DFT results

individual Bi atom on the (111) surface of Al by r2SCAN+rVV10 => distance to the nearest Al atom (at the easiest hop's saddle) 2.73 Å, height above the clean surface's outermost atom (at the easiest hop's saddle) 2.19 Å, magnitude of its Hirshfeld spin moment (at the easiest hop's saddle) 0.00 μB